Simulation summary

compound; symmetry; functional; result
monoclinic UTiBr6; C2/m; r2SCAN+U+rVV10; "occupation n_6d per U atom 2.1; occupation n_5f per U atom 2.9; occupied U 5f band center relative to the valence band maximum -0.89 eV; occupation n_3d per Ti atom 2.6; occupied Ti 3d band center relative to the valence band maximum -1.58 eV; occupation n_4p per Br atom 5.3"
tetragonal Co2MoSi; P4/mmm; r²SCAN; "occupation n_3d per Co atom 8.0; occupied Co 3d band centre relative to E_F -2.33 eV; occupation n_4d per Mo atom 5.2; occupied Mo 4d band centre relative to E_F -2.97 eV; occupation n_3p per Si atom 2.9; occupied Si 3p band centre relative to E_F -5.59 eV"
orthorhombic Ag14AuIn; Amm2; r²SCAN; "occupation n_5p per In atom 2.7; occupied In 5p band centre relative to E_F -3.51 eV"
tetragonal CsLi2Cd2Cl7; I4/mmm; r2SCAN+rVV10; "occupation n_5p per Cs atom 6.0; occupied Cs 5p band center relative to the valence band maximum -5.90 eV; occupation n_4d per Cd atom 10; occupied Cd 4d band center relative to the valence band maximum -6.64 eV; occupation n_3p per Cl atom 5.7; occupied Cl 3p band center relative to the valence band maximum -1.36 eV"
monoclinic Cs3LaCe2Te6; C2/m; r2SCAN+rVV10; "occupation n_4f per Ce atom 1.2; occupied Ce 4f band center relative to the valence band maximum -0.15 eV; occupation n_5s per Te atom 1.7; occupied Te 5s band center relative to the valence band maximum -10.49 eV; occupation n_5p per Te atom 4.8; occupied Te 5p band center relative to the valence band maximum -1.95 eV"
C16H12O2S2; P21/c; r2SCAN+rVV10; "occupation n_2p per C atom 2.7; occupied C 2p band center relative to the valence band maximum -5.36 eV; occupation n_1s per H atom 0.7; occupied H 1s band center relative to the valence band maximum -6.03 eV; occupation n_2p per O atom 4.1; occupied O 2p band center relative to the valence band maximum -4.93 eV"
triclinic C20H20Br4O8; P-1; r2SCAN+rVV10; "occupation n_2p per C atom 2.6; occupied C 2p band center relative to the valence band maximum -5.36 eV; occupation n_1s per H atom 0.7; occupied H 1s band center relative to the valence band maximum -5.67 eV; occupation n_2p per O atom 4.4; occupied O 2p band center relative to the valence band maximum -4.14 eV"
orthorhombic La2In3Sn3; Pmmm; r²SCAN; "occupation n_5d per La atom 2.4; occupied La 5d band centre relative to E_F -2.47 eV; occupation n_4f per La atom 0.2; occupied La 4f band centre relative to E_F -1.12 eV; occupation n_5s per In atom 1.2; occupied In 5s band centre relative to E_F -5.07 eV"